Simulation summary

Crystal & Space group & System & Method & Remark & Result \\
\hline
Na$_2$Si$_3$O$_7$ & P2$_1$/c & - & r2SCAN+rVV10 & - & formation energy -2.8 eV atom⁻¹ \\
CsTlWO$_4$ & C2/m & - & r²SCAN & - & formation energy -2.1 eV atom⁻¹ \\
InNbO2Cl2 & Amm2 & - & vdW-DF-cx & - & volume per atom 21 Å^3/atom \\
LiRh$_2$Sn & Fm$\bar{3}$m & - & PBEsol & - & mass density 9.63 g/cm³; total DOS at the Fermi energy 0.31 per eV per atom \\
SrBi$_2$O$_4$ & C2/m & - & PBEsol & - & net spin moment 0.0 μ_B/atom \\
LiNbPtZn & F$\bar{4}$3m & - & PBE & - & net spin moment 0.0 μ_B/atom \\
K$_2$Na(IO$_3$)$_3$ & P3c1 & - & r2SCAN, for one domain at 0 K & - & absolute c-axis piezoelectric strain coefficient d$_{33}$ 64.2 pC/N \\
PtGaGe & F$\bar{4}$3m & - & linear response in PBEsol & - & electron-phonon mass enhancement parameter λ 0.56 \\
MgSc$_2$O$_4$ & Fd$\bar{3}$m & - & HSE06 & - & computed band gap 5.7 eV \\
CsHgScI6 & F-43m & - & r2SCAN+rVV10 & - & electron DOS mass 0.16 mₑ; minimum directional electron effective mass 0.17 mₑ; maximum directional electron effective mass 0.17 mₑ; energy separation to the next conduction band at the CBM 1.89 eV; hole density-of-states effective mass 5.25 mₑ; smallest principal effective mass of holes 1.21 mₑ \\
RbGeBr3 & R3m & - & an independent-particle absorption spectrum (r2SCAN+rVV10, shifted to HSE06's gap) & - & theoretical maximum solar cell efficiency for a film 100 nm thick 20.5 %; birefringence (λ = 589 nm) 0.032; RI at 589 nm 2.64; computed absorption onset relative to the band gap 0.11 eV \\
InSn$_2$I$_5$ & I4/mcm & - & PBEsol, on the structure from r2SCAN+rVV10 & - & PBEsol high-frequency dielectric constant 8.9 \\
PdTeS & Pca2$_1$ & temperature: 300 & Boltzmann equation in PET-MAD (on a structure that the potential relaxed and DFT didn't) & - & mean lattice thermal conductivity κ$_L$ at room temperature (BTE, machine learning potential) 6.30 W/(m K); lattice contribution to the thermal conductivity at room temperature, maximum over all directions (Boltzmann transport, machine-learnt potential) 10.60 W/(m K); lowest directional lattice thermal conductivity at room temperature from the Boltzmann transport equation with a machine-learning interatomic potential 0.90 W/(m K); max-to-min anisotropy ratio of the phonon thermal conductivity at room temperature from BTE calculations with a machine-learned force field 11.87; MLIP-BTE average κ$_{lat}$ at room temperature with no isotope scattering 6.40 W/(m K); average phonon linewidth as a percentage of frequency at room temperature from a BTE calculation with a machine learning potential (MLP) 1.0 % \\
PdBrF & P3m1 & - & r2SCAN+rVV10 & - & mass density 5.71 g/cm³; decomposition energy (negative if stable) 30 meV per atom; cohesion energy 3.16 eV atom⁻¹ \\
RbSr(CO$_3$)F & P$\bar{6}$m2 & - & HSE06 & - & computed band gap 6.0 eV \\
Hf2InN & P63/mmc & - & r2SCAN+rVV10 & - & transport spin polarisation P$_t$ (negative for minority spin) 0.0 %; rms group velocity of electrons at the Fermi energy 5.59 10⁵ m/s; lowest plasma frequency ω$_p$ along any direction 3.77 eV; resistivity–mean free path product 17.3 10⁻¹⁶ Ω m²; ρλ along the best axis 17.2 10⁻¹⁶ Ω m²; resistivity scaling figure of merit ρ$_0$ × λ (worst axis) 17.5 10⁻¹⁶ Ω m² \\
MoAlB3 & Cmcm & - & r2SCAN, from the optical spectrum & - & plasma frequency of the Drude term 3.41 eV \\
CaGeN$_2$ & I$\bar{4}$2d & - & r²SCAN & - & mass density 4.41 g/cm³ \\
Rb$_2$Bi$_2$Cl$_5$F$_3$ & Amm2 & - & HSE06 & - & computed minimum vertical gap between the valence and conduction bands 5.03 eV \\
NaCaPt$_2$P$_2$ & Imm2 & - & PBE & - & formation energy -0.8 eV atom⁻¹ \\
TbScTa$_2$O$_8$ & P2 & - & HSE06 & 4f levels left out & computed band gap 5.8 eV \\
BaSrCd4 & Imm2 & - & r²SCAN & - & fraction of incident solar radiation absorbed by a flat surface 37 %; plasmonic quality factor −ε$_1$/ε$_2$ at 633 nm 0.55; power reflection coefficient at 633 nm 63 %; visible light transmittance of a film 10 nm thick 31 %; reflectance difference between polarizations at 633 nm 4 points \\
CaZr(BO3)2 & R-3 & - & r²SCAN & - & total (electronic + ionic) dielectric constant 11 \\
orthorhombic TlSnI₃ & #63 & - & r2SCAN+rVV10 & - & net spin moment 0.0 μ_B/atom \\